Calculated properties

r²SCAN run on cubic Ni4InSb12 (Im-3) finished: EFG tensor eigenvalue Vzz for Ni = -1.50 ×10²¹ V/m², EFG asymmetry (Ni) = 0.00, size of the Ni NMR quadrupolar coupling CQ = 5.89 MHz, highest Ni NQR frequency = 2.94 MHz, EFG tensor eigenvalue Vzz for In = 0.00 ×10²¹ V/m², EFG tensor eigenvalue Vzz for Sb = -10.3 ×10²¹ V/m²
r²SCAN run on Ag (Im-3m) (remark: elastically unstable) finished: crystallographic density Dx = 10.3 g/cm3 [experiment: Ag (Fm-3m): density 10.5 g/cm³ (pure)]
r2SCAN+rVV10 run on monoclinic Tl5GaBr6 (C2/m) finished: EFG tensor eigenvalue Vzz for Ga = 0.68 ×10²¹ V/m², EFG asymmetry (Ga) = 0.04, size of the Ga NMR quadrupolar coupling CQ = 2.82 MHz, highest Ga NQR frequency = 1.41 MHz
r²SCAN run on orthorhombic Y4IrSn3 (Pmm2) finished: R at λ = 450 nm = 43 %, R at λ = 550 nm = 42 %, R at λ = 633 nm = 48 %, R at λ = 650 nm = 50 %
r²SCAN run on monoclinic SrRh2As2 (P2_1/c) finished: density of states at the Fermi energy = 0.32 per eV per atom
HSE06 run on spinel MnGa2O4 finished: largest sphere-integrated Mn moment magnitude = 4.06 Bohr magnetons [experiment: ordered moment 3.6 μB (cubic, for Mn, 4.2 K)]
r²SCAN run on LaCoRhGa2 (P21/m) finished: C44 = 42.4 GPa, C55 = 42.0 GPa, C66 = 44.1 GPa, C15 = -8.7 GPa, C25 = 8.0 GPa, C35 = -8.5 GPa
r2SCAN+rVV10 run on orthorhombic Sr2MnTe3 (Pnma) finished: dE_g/dP = -70.4 meV/GPa, theoretical dE_g/d ln V = 2.54 eV, theoretical volume deformation potential of the minimum direct band gap = 2.54 eV, log-log slope of magnetic moment versus volume = 0.10, K = 36.1 GPa
r²SCAN run on TaNbCo4 (F-43m) finished: mean combined spin moment of each Co atom and the polarization it induces = 1.61 Bohr magnetons
r²SCAN run on tetragonal NbPd9Al2 (P4/mmm) finished: C11 = 253 GPa, C12 = 162 GPa, C13 = 159 GPa, C33 = 242 GPa, C44 = 104 GPa, C66 = 105 GPa
r2SCAN+rVV10 run on VO(PO4) (P4/n) finished: vanadium 3d occupation number per atom = 2.9, band center ε_3d − E_VBM of occupied V states = -3.57 eV, phosphorus 3p occupation number per atom = 1.0, band center ε_3p − E_VBM of occupied P states = -5.20 eV, oxygen 2p occupation number per atom = 4.9, band center ε_2p − E_VBM of occupied O states = -2.75 eV
r2SCAN+rVV10 run on Ba5Bi2 (C2/c) finished: effective density of states for holes at T = 300 K = 6.5e+19 cm^-3, energy separation to the next valence band of the same spin = 0.00 eV, energy offset to the valence-band maximum of the other spin channel = 0.10 eV
r2SCAN+rVV10 run on triclinic C12H10N2O7S2Zn2 (P-1) finished: volume = 10 A^3/atom
r²SCAN run on cubic ZrRuAl3 (Pm-3m) finished: density of states at the Fermi energy = 0.39 per eV per atom
r²SCAN run on orthorhombic Zr3GeP (Cmcm) finished: unscreened intraband plasma energy = 2.59 eV, minimum Drude plasma frequency over polarization directions = 2.18 eV, energy of the lowest-lying plasmon = 17.85 eV, solar absorptance αs (opaque) = 47 %, luminous transmittance of a 10 nm thick film = 29 %, width of the hyperbolic frequency range = 0.00 eV
r²SCAN run on trigonal BiRhSbO6 (P-31c) finished: bulk modulus K = 124 GPa
r2SCAN+rVV10 run on cubic Rb2MgGeBr6 (Fm-3m) finished: band center ε_4p − E_VBM of occupied Br states = -1.92 eV
r2SCAN+rVV10 run on monoclinic NaBiGeS3 (P2_1/m) finished: Ge–S nearest-neighbor distance = 2.33 Å, Bi–S nearest-neighbor distance = 2.74 Å, Na–S nearest-neighbor distance = 2.80 Å
r²SCAN run on Li2ScGaCl6 (R3) finished: ab-plane hole mass = 3.8 m_e, hole effective mass along [001] = 6.5 m_e
r²SCAN run on hexagonal Ti3Mn3GeSi2 (P-62m) finished: R at λ = 450 nm = 48 %, R at λ = 550 nm = 49 %, R at λ = 633 nm = 59 %, R at λ = 650 nm = 59 %
r²SCAN run on filled skutterudite CeRu4As12 finished: EFG tensor eigenvalue Vzz for Ce = 0.00 ×10²¹ V/m², EFG tensor eigenvalue Vzz for Ru = 6.18 ×10²¹ V/m², EFG asymmetry (Ru) = 0.00, size of the Ru NMR quadrupolar coupling CQ = 68.8 MHz, highest Ru NQR frequency = 20.6 MHz, EFG tensor eigenvalue Vzz for As = -14.4 ×10²¹ V/m²
r²SCAN run on tetragonal SrMnPF (P4/nmm) finished: shear elastic modulus = 40.1 GPa, Young's modulus = 99.2 GPa, transverse contraction ratio = 0.24, crystallographic density Dx = 4.37 g/cm3, K = 62.3 GPa, universal elastic anisotropy index = 0.22
r2SCAN+U shifted to the HSE06 gap run on monoclinic MnCrTeO6 (C2/c) finished: theoretical energy difference ΔE (absorption onset minus band gap) = 0.09 eV, direct-transition absorption onset at α = 10 × 10⁴ cm⁻¹ = 1.59 eV, linear absorption coefficient (direct transitions, 589 nm) = 34 per μm, ideal solar cell efficiency for a 0.5 μm thick absorber with direct absorption only = 29.4 %
r²SCAN run on hexagonal Zr3AsP2 (P6_3/mmc) finished: E_form = -1.5 eV atom⁻¹
HSE06 run on monoclinic Li2Mg3Cl8 (C2/m) finished: theoretical band-gap energy = 6.9 eV
r²SCAN run on monoclinic SrMgGa (C2/m) finished: bulk modulus K = 32 GPa
r²SCAN run on BaAg2SiO4 (I222) finished: dE_g/dP = 12.0 meV/GPa, theoretical dE_g/d ln V = -1.08 eV, theoretical volume deformation potential of the minimum direct band gap = -0.63 eV, K = 90.1 GPa
r²SCAN run on monoclinic MnSiB (P2_1/m) finished: bulk modulus K = 211 GPa
r²SCAN run on rhombohedral Ca6Al7 (R-3m) finished: calcium 3d density of states at the Fermi energy per eV per calcium atom = 0.53, aluminum 3p density of states at the Fermi energy per eV per aluminum atom = 0.38
r²SCAN run on Y2Pt7Ga12 (P-6) finished: volume = 17 A^3/atom
r²SCAN run on monoclinic LaCoSi (P2_1/c) finished: C44 = 34.3 GPa, C55 = 30.3 GPa, C66 = 40.3 GPa, C15 = -21.4 GPa, C25 = 5.0 GPa, C35 = 3.6 GPa
r²SCAN run on rhombohedral CaAg2Au4Ga (R-3m) finished: absorptive part of the interband relative permittivity at 3 eV = 5.5, absorptive part of the interband relative permittivity at 5 eV = 4.5